{"formula": "GdLi2Au3", "sg": "P4/mmm", "xc": "SevenNet-l3i5 (machine-learned potential)", "remark": "without LO-TO splitting", "highest zone-center phonon frequency [cm⁻¹]": 349}
{"formula": "Ba2BiSb3Se8", "sg": "Cm, No. 8", "xc": "MS-PBEl", "remark": "doubtful: it includes the strain energy of another functional's geometry", "formation energy [eV per atom]": -0.73}
{"formula": "CrPt2Cd", "sg": "P4/mmm, No. 123", "case": "lattice parameters set to CrPt2Ag values", "xc": "r2SCAN", "transverse speed of sound in a polycrystal [km/s]": 2.270, "elastic Debye temperature [K]": 305.7}
{"formula": "InZrN2", "sg": "P4/mmm, No. 123", "xc": "LDA", "calculated band gap [eV]": 0.00}
{"formula": "RhCo2Ir2Al5", "sg": "P4/mmm, No. 123", "xc": "PBEsol", "net magnetic moment [μB per atom]": 0.05}
{"formula": "SrMg2NiF8", "sg": "P2/m", "case": "spins 120° spiral", "xc": "HSE06", "largest spin moment on one atom [μB]": 1.767, "energy relative to the parallel start [meV per Ni atom]": -0.027}
{"formula": "C4H12Br4FeP", "sg": "F-43m, No. 216", "case": "at 0.5 GPa", "xc": "CHGNet 0.3.0+D3(BJ) (machine-learned potential)", "volume [Å³ per atom]": 13.5}
{"formula": "Ru3Al5", "sg": "C2/m, No. 12", "xc": "optPBE-vdW", "formation energy [eV per atom]": -0.54}